| Compound | Method | Remark | Result |
|---|---|---|---|
| isolated HCl molecule on unsupported graphene perforated by a one-ring, six-atom pore | r2SCAN+rVV10 | r2SCAN+rVV10 missed its lab check on the few such cases measured; the molecule can also react with the sheet | adsorption energy (in its physisorption well, negative if bound) -0.255 eV |
| one NH$_3$ molecule on free-standing monolayer h-BN with a 13-atom hole (the three rings about one B) whose 9 rim atoms each carry one H | r2SCAN+rVV10 | r2SCAN+rVV10 missed its lab check on the few such cases measured | adsorption energy (in its physisorption well, negative if bound) -0.320 eV; barrier to pass through the sheet from its physisorption well 0.037 eV |